{"formula": "NbPtSi", "sg": "Pnma", "case": "(010) surface, 7.6 Å film", "xc": "PBEsol+DMFT", "max. long-lived d moment (PM state) [Bohr magnetons]": 0.309, "largest instantaneous d-shell magnetic moment [Bohr magnetons]": 1.778, "mass enhancement m*/m": 1.150}